Compound; Space group; Method; Result
hexagonal BaP (barium phosphide); P-62m; r2SCAN+rVV10; "mean Bader basin volume (Ba) 30.2 Å³; mean Bader basin volume (P) 35.9 Å³"
tetragonal Y3BC3; P4/mmm; r2SCAN; "mean Bader basin volume (Y) 14.4 Å³; mean Bader basin volume (B) 5.5 Å³; mean Bader basin volume (C) 19.4 Å³"
hexagonal Mg4PdPtSi2 (magnesium palladium platinum silicide); P-6m2; r2SCAN; "mean Bader basin volume (Mg) 6.3 Å³; mean Bader basin volume (Pd) 32.0 Å³; mean Bader basin volume (Pt) 35.9 Å³; mean Bader basin volume (Si) 21.3 Å³"
orthorhombic LaYNiRh intermetallic; Amm2; r2SCAN; "mean Bader basin volume (La) 22.8 Å³; mean Bader basin volume (Y) 16.5 Å³; mean Bader basin volume (Ni) 21.4 Å³; mean Bader basin volume (Rh) 26.7 Å³"
orthorhombic SrWON2; Pca2_1; r2SCAN; "mean Bader basin volume (Sr) 15.7 Å³; mean Bader basin volume (W) 9.8 Å³; mean Bader basin volume (O) 12.4 Å³; mean Bader basin volume (N) 13.6 Å³"
UGeS; P4/nmm; r2SCAN; "mean Bader basin volume (U) 19.9 Å³; mean Bader basin volume (Ge) 21.1 Å³; mean Bader basin volume (S) 22.4 Å³"
orthorhombic Sc6Ni5Rh intermetallic; Cmmm; r2SCAN; "mean Bader basin volume (Sc) 10.7 Å³; mean Bader basin volume (Ni) 20.2 Å³; mean Bader basin volume (Rh) 24.2 Å³"
tetragonal Zr2FeRh intermetallic; P4/mmm; r2SCAN; "mean Bader basin volume (Zr) 14.1 Å³; mean Bader basin volume (Fe) 18.1 Å³; mean Bader basin volume (Rh) 21.8 Å³"
cubic YAg intermetallic; Pm-3m; r2SCAN; "mean Bader basin volume (Y) 17.2 Å³; mean Bader basin volume (Ag) 30.4 Å³"
K2MgZr2Se6; C2/m; r2SCAN+rVV10; "mean Bader basin volume (K) 21.8 Å³; mean Bader basin volume (Mg) 6.1 Å³; mean Bader basin volume (Zr) 13.4 Å³; mean Bader basin volume (Se) 36.9 Å³"
tetragonal CoPdZn2 intermetallic; P4/mmm; r2SCAN; "mean Bader basin volume (Co) 12.7 Å³; mean Bader basin volume (Pd) 16.3 Å³; mean Bader basin volume (Zn) 11.7 Å³"
tetragonal NbWMo2 intermetallic; P4/mmm; r2SCAN; "mean Bader basin volume (Nb) 14.6 Å³; mean Bader basin volume (W) 17.0 Å³; mean Bader basin volume (Mo) 16.6 Å³"
trigonal CsSrSbCl6; P312; r2SCAN+rVV10; "mean Bader basin volume (Cs) 39.9 Å³; mean Bader basin volume (Sr) 19.0 Å³; mean Bader basin volume (Sb) 18.6 Å³; mean Bader basin volume (Cl) 36.8 Å³"
orthorhombic Y3CO2; Immm; r2SCAN; "mean Bader basin volume (Y) 13.8 Å³; mean Bader basin volume (C) 18.7 Å³; mean Bader basin volume (O) 14.2 Å³"
trigonal GeB2O3F2; P31m; r2SCAN+rVV10; "mean Bader basin volume (Ge) 15.7 Å³; mean Bader basin volume (B) 1.1 Å³; mean Bader basin volume (O) 11.8 Å³; mean Bader basin volume (F) 11.8 Å³"
tetragonal TiVMoCo intermetallic; P4mm; r2SCAN; "mean Bader basin volume (Ti) 10.0 Å³; mean Bader basin volume (V) 10.8 Å³; mean Bader basin volume (Mo) 18.5 Å³; mean Bader basin volume (Co) 16.3 Å³"
triclinic CsTlSnS3 (cesium thallium tin sulfide); P-1; r2SCAN+rVV10; "mean Bader basin volume (Cs) 38.3 Å³; mean Bader basin volume (Tl) 33.0 Å³; mean Bader basin volume (Sn) 18.4 Å³; mean Bader basin volume (S) 34.4 Å³"
Pd2VTe6; Pnnm; r2SCAN+rVV10; "mean Bader basin volume (Pd) 18.6 Å³; mean Bader basin volume (V) 11.8 Å³; mean Bader basin volume (Te) 29.3 Å³"
trigonal Nb10Ge6C; P-31m; r2SCAN; "mean Bader basin volume (Nb) 14.8 Å³; mean Bader basin volume (Ge) 18.5 Å³; mean Bader basin volume (C) 11.6 Å³"
cubic Pd7Au intermetallic; Fm-3m; r2SCAN; "mean Bader basin volume (Pd) 15.1 Å³; mean Bader basin volume (Au) 16.9 Å³"
La2Ir; Pnma; r2SCAN; "mean Bader basin volume (La) 31.7 Å³; mean Bader basin volume (Ir) 37.9 Å³"
Rb3LaAc2O6; C2/m; r2SCAN; "mean Bader basin volume (Rb) 26.2 Å³; mean Bader basin volume (La) 19.7 Å³; mean Bader basin volume (Ac) 22.8 Å³; mean Bader basin volume (O) 17.7 Å³"
orthorhombic Rb2KVS4 (rubidium potassium vanadium sulfide); Pmmn; r2SCAN+rVV10; "mean Bader basin volume (Rb) 27.8 Å³; mean Bader basin volume (K) 25.0 Å³; mean Bader basin volume (V) 9.7 Å³; mean Bader basin volume (S) 37.1 Å³"
CaBi4Si3O13; P63; r2SCAN; "mean Bader basin volume (Ca) 11.7 Å³; mean Bader basin volume (Bi) 18.0 Å³; mean Bader basin volume (Si) 2.8 Å³; mean Bader basin volume (O) 14.8 Å³"